{"compound": "monoclinic Ca4Ir3", "space_group": "C2/c", "method": "DFT (r2SCAN)", "calculated band gap [eV]": 0.00}
{"compound": "triclinic C12H9BrN2", "space_group": "P-1", "method": "hybrid DFT (HSE06)", "calculated band gap [eV]": 2.95}